DFT results

Compound, Space group, Case, Theory, Remark, Result
C4H4TlI3N2, No. 2, +0.75% axial strain in the [010] direction, rVV10, doubtful, effective mass of electrons 1.52 m_e
Au3Ge, Pm-3m, -, rMS-RPBEl, -, mean density of states in a window of roughly ±0.2 eV centred on EF 0.292 states/eV per atom; avg. Fermi velocity vF 8.989 10⁵ m/s; relative energy vs. the Pmmn polymorph 51.72 meV/atom
Ga2BPAs2, Imm2, +2% biaxial strain in the (001) plane, PBEsol, -, "strain energy 6.696 meV/atom; average in-plane normal stress (+ tensile, − compressive) 3.027 GPa"
MnFe8Pd3, Pmmm, -, LDA, doubtful: it includes the strain energy of another functional's geometry, formation energy 0.21 eV atom⁻¹
InGaN2, P3m1, -, AM05, -, volume per atom 13.6 A^3/atom
AlSc5Zn4, No. 123, -, HSE06, -, lowest optical phonon frequency at Γ (imaginary shown as negative) 76.92 1/cm
Ag3AlGa2S6, P31c, +2.4% uniaxial strain along [11-20], r2SCAN, -, calculated energy gap 1.44 eV
Au4Cu3Ni, No. 47, -, EAM (force field), doubtful: it relaxed to a cell whose proportions differ from the given one's by over 8%, volume per atom 14.3 A^3/atom
CoN2O8Sr2, No. 12, -, PBEsol+DMFT, -, largest paramagnetic-state d-shell local moment at long times 2.870 μ_B; max. d-shell μ_inst 2.899 μ_B
HgMg3Se5Zn, No. 160, -, PBEsol, -, volume per atom 25.9 A^3/atom
Ag2Cu2AlInGa2Se4Te4, C2, -1% biaxial strain in the (100) plane, r2SCAN, -, "strain energy 1.631 meV/atom; average in-plane normal stress (+ tensile, − compressive) -0.943 GPa"
Ge2MnTe4, No. 166, -, vdW-DF-cx, -, mean density of states in a window of roughly ±0.2 eV centred on EF 0.419 states/eV per atom; degree of spin polarisation around EF 65.16 %; largest single-site spin moment (m_max) 3.755 μ_B
alpha-CO, P213, -3.6% uniaxial strain along [001], HSE06+D3, doubtful: two programs disagree under rev-vdW-DF2, volume per atom 22.0 A^3/atom
BaGaLi2, No. 166, cell parameters taken from BaCu2Ga, HSE06, -, calculated energy gap 0.00 eV
Ag2BaCu2EuGe4, No. 21, -, r2SCAN, -, formation energy -0.35 eV atom⁻¹
Ba2Cl6Sr, No. 189, -, vdW-DF3-opt2, -, effective mass of electrons 0.58 m_e